crystal  symmetry  case  theory  remark  specific surface energy [J/m²]  measured
ZrPtGe2  #31  (100) face, 4.1 Å film  DFT-PBEsol  -  1.3  -
Sc3Pb  #139  (100) face, 6.5 Å film  DFT (r2SCAN)  doubtful: it includes the strain energy of another functional's geometry  1.2  -
polar orthorhombic zirconium dioxide  -  (100) face, 7.9 Å film  DFT-PBEsol  doubtful: the cells may differ in a second way, such as a distortion that only some of them made, so their differences needn't come from the stated change  1.4  ZrO2 (phase not stated): mean surface energy = 0.6 J/m²
ZrPdSn  F-43m  (110) surface, 11.2 Å film  DFT-PBEsol  -  1.9  -
TaNiSi2  #31  (100) face, 8.2 Å film  DFT-PBE  -  1.2  -
In2GaAl2As5  #160  (11-20) face, 8.3 Å film  DFT-PBEsol  -  0.6  -
LiAlBr4 (lithium aluminum bromide)  #65  (100) face, 12.6 Å film  DFT-PBEsol  -  0.5  -
Mn2NiO3  #164  (10-10) face, 5.3 Å film  DFT-PBEsol  -  0.9  -
rutile-type silicon dioxide  -  (110) face, 8.8 Å film  DFT (LDA)  -  1.8  SiO2 (amorphous): mean surface energy = 0.259 J/m² (296 K, surface in air, HF solution calorimetry)
In3AlP4  P3m1  (11-20) surface, 10.2 Å film  WC  doubtful: it includes the strain energy of another functional's geometry  0.6  -
cubic tricesium hexafluoroaluminate  #225  (110) face, 6.5 Å film  DFT (LDA)  doubtful: it includes the strain energy of another functional's geometry  0.3  -
ordered GaAs0.8Sb0.2  #44  (010) face, 10.2 Å film  PET-OMAD-S (machine-learned potential)  -  0.6  -